Sn4GeSi3 (Cm, No. 8) by optB88-vdW (remark: doubtful: it includes the strain energy of another functional's geometry) => ΔE_mix vs. Cm Ge5Si3 and Cm Sn5Si3 8.190 meV per atom